{"formula": "TiS2", "sg": "P42/mnm", "xc": "GGA-PBEsol", "calculated density [g cm⁻³]": 3.276, "average nearest-neighbor distance [angstrom]": 2.348, "lattice parameter along the a axis [angstrom]": 5.833, "c-axis lattice parameter [angstrom]": 3.337, "S–neighbour distance averaged over the 3 closest atoms [angstrom]": 2.390, "lab value": "TiS2 (CdI2 type, P-3m1): density 3.242 g/cm³ (single crystal, measured density)"}